DFT results

- ScVC2 [P63/mmc]: DFT (r2SCAN) reflectance (450 nm) 37 %, reflectance (550 nm) 37 %, reflectance (633 nm) 41 %, reflectance (650 nm) 42 %
- Ga2Pd [Cmce, no. 64]: DFT (r2SCAN) reflectance (450 nm) 59 %, reflectance (550 nm) 59 %, reflectance (633 nm) 68 %, reflectance (650 nm) 70 %